At the PBE level, O9 Pb3 Ti1 Zr2 (space group Pm) shows a me* of 0.34 m₀.